At the r2SCAN on r2SCAN+rVV10 geometries level, a C atom (bonded to 3 H and C; one of 2 alike) of intact adsorbed acetylacetone (enol) on pristine anatase TiO2(101) (0.86 nm⁻² coverage) shows a ground-state QTAIM charge of C of -0.01 e, a final-state Bader charge of C, including the core-hole charge of -1.16 e, an increase in the adsorbate's Bader electron population with the core hole (an overestimate of the charge transfer) of 0.09 and a spread of the C 1s initial-state shifts across like atoms (highest minus lowest) of 0.26 eV.

According to HSE06 on r2SCAN geometries, an O atom (bonded to 4 In at 2.14 to 2.15 Å) in amorphous In-Ga-O with In:Ga = 3:1 (undefected host, quenched structure no. 6) (remark: such values missed their lab check; a learned potential made the glass) has an oxygen-17 quadrupolar coupling C_Q of -2.09 MHz.

At the r2SCAN+rVV10 level, the band of the Si-N stretch of NH2 bonded to Si (one mode per cell) at the reacting site before the step N-MoCl4* + NH3 → N-MoCl3(NH2)* + HCl (earlier: MoCl5 binds at N-H and loses Cl as HCl; one surface proton had also moved) on β-Si3N4(0001) surface terminated with 6.0 NH2 and 6.0 NH per nm² (A_cell = 1.5 nm²) (remark: not checked against measurements) shows an IR intensity per cell with the field normal to the surface of 11 km/mol.

According to GGA-PBEsol, diffusion of the pair of substitutional S and a vacancy on Al sites along the Σ5 (310)[001] symmetric tilt grain boundary in CsCl-type IrAl (remark: not checked against measurements; a path might leave an antisite behind) has a migration barrier Em, [1-30] direction of 4.69 eV, a lowest-direction migration energy relative to bulk of -0.28 eV and a migration barrier in the easiest direction minus the bulk's, plus the segregation energy of -2.30 eV.

According to r2SCAN+rVV10, the reaction Zr* + 4 F* + 3 Htfac(g) → ZrF(tfac)3(g) + 3 HF(g) (tfac = trifluoroacetylacetonate) at the added Zr atom (originally bonded to 6 F) on (100) surface of β-ZrF4 with one ZrF4 unit added (A = 1.54 nm² per surface cell) (remark: this method missed its lab check on which materials etch) has an overall ΔE per removed atom of 1.70 eV.

At the rev-vdW-DF2 level, Ir(CH2CHCH2)(CH2CHCH) on the (100) surface of iridium shows a net QTAIM charge on the adsorbate of -0.04 e, a Δφ on adsorption at 1.19 nm² per adsorbate of -1.21 eV and a highest adsorbate normal-mode frequency (harmonic approximation) of 3109 cm^-1.

According to PBEsol on HSE06 geometries, the Li_Al–H_i pair in wurtzite AlN (P63mc) (charge 0, spin 1/2, about Cs symmetry, nucleus: Al with 4 N at 1.88 to 1.90 Å, 4.63 Å from the atom with the most spin, mean of 2 alike) (remark: the isotropic part lacks core polarization) has a ²⁷Al Fermi contact coupling A_iso of -2.24 MHz and a ²⁷Al anisotropic hyperfine constant b (A∥ = a + 2b) of 1.36 MHz.

According to PBEsol on HSE06 geometries, Nb on Hf's site next to a vacancy of O in monoclinic HfO2 (P21/c) (charge 0, spin 1/2, on the O site with 4 Hf at a mean 2.20 Å, about C1 symmetry, nucleus: Hf with 6 O at 2.06 to 2.19 Å, 3.35 Å from the atom with the most spin) has an atomic spin population (Voronoi partitioning) of 0.015 electrons.

At the DD-r2SCAN level, the Al_Si–Al_Si pair in low quartz (SiO2) (ground-state structure at each charge state q) (remark: not checked against measurements) shows a relaxation volume in charge state +1 with the Fermi level at the valence band maximum of 16.1 Å3 and a relaxation volume (charge state +1, electron reservoir at the CBM) of 36.8 Å3.

According to ωB97M-V//r2SCAN+rVV10, the ligand transfer F* + NbCl5 → Cl* + NbFCl4, which hands Cl to a top Al atom (originally bonded to 5 F) on α-AlF3(01-12) at its fivefold site (1.92 nm² cell) (remark: not checked against measurements; the ligand ends on another atom) has an energy change of reaction, separated reactants to products after desorption of 0.03 eV.

At the transition-state theory on RPBE with PBEsol's prefactor level, a single Zr atom adsorbed at an A-type, square-microfaceted step of Pt(111) (remark: the same calculation in r2SCAN+rVV10 missed its lab check on barriers; the adatom is metastable, as it's lower once it enters or rearranges the surface; the prefactor is assumed, and may be tenfold off; only a scale, as the barrier is under 3 kT) shows a rate constant k(25 °C) per path for descent of the step by the exchange mechanism of 1e+12 s⁻¹, a rate constant k(100 °C) per path for descent of the step by the exchange mechanism of 1.2e+12 s⁻¹, a rate constant k(250 °C) per path for descent of the step by the exchange mechanism of 1.6e+12 s⁻¹ and a rate constant k(400 °C) per path for descent of the step by the exchange mechanism of 1.8e+12 s⁻¹.

At the LAK on r2SCAN geometries level, an H atom (neighbours Ga at 1.53 Å (which has 3 O); nearest O at 2.43 and 2.58 Å) at an O vacancy holding two H (charge 0; as two H on metals; the missing O was bonded to 2 Ga; nearest metals Ga at 1.7 Å, Ga at 1.9 Å, Ga at 2.6 Å, In at 3.4 Å and In at 3.5 Å) in amorphous In-Ga-O with In:Ga = 1:2 (remark: such values missed their lab check, which had only other elements; a learned potential made the glass; includes a lasting rearrangement of the glass) shows a C_Q(²H) of 0.089 MHz and a η (EFG) of 0.12.